According to PBEsol, Si: the Si(001) surface with 3 N and 2 O added, structure 12489c has an energy referenced to the starting point of 0.60 eV.